{"compound": "Sr2RhAl", "space_group": "R3m", "method": "r²SCAN+rVV10", "K0 [GPa]": 29}
{"compound": "NaErGeO4", "space_group": "Pnma", "method": "r2SCAN", "K0 [GPa]": 101}
{"compound": "V5Ir4Pt", "space_group": "P4/mmm", "method": "r2SCAN", "K0 [GPa]": 274}
{"compound": "Zr6C3O2N", "space_group": "C2/m", "method": "r2SCAN", "K0 [GPa]": 222}
{"compound": "monoclinic MnAuTe4", "space_group": "P2/m, No. 10", "method": "r²SCAN+rVV10", "K0 [GPa]": 32}
{"compound": "tetragonal BaRh2SnAs", "space_group": "I4mm, No. 107", "method": "r2SCAN", "K0 [GPa]": 68}
{"compound": "hexagonal NiRhP", "space_group": "P-62m, No. 189", "method": "r2SCAN", "K0 [GPa]": 228}
{"compound": "tetragonal Ti4TaCo5", "space_group": "P4/mmm, No. 123", "method": "r2SCAN", "K0 [GPa]": 170}